Simulation summary

Task: estimate the SCAN+rVV10 result for monoclinic ordered Sn2HgSe0.5STe1.5 [Pm, #6] (remark: doubtful: it includes the strain energy of another functional's geometry).
Answer: excess enthalpy over a mechanical mixture of Pm Sn4Hg2S3Te3 and Pm Sn4Hg2Se3Te3 2.242 meV/atom

Q: What does PBE0-1/3 give for Sn4Hg2Se2STe3 [Pm] (remark: doubtful: it includes the strain energy of another functional's geometry)?
A: The excess enthalpy over a mechanical mixture of Pm Sn4Hg2S3Te3 and Pm Sn4Hg2Se3Te3 is -2.475 meV/atom.